Simulation summary

formula  theory  theoretical excess of the least direct gap over the band gap by DD-RSH-CAM [eV]
post-perovskite magnesium metasilicate  DD-RSH-CAM  0.00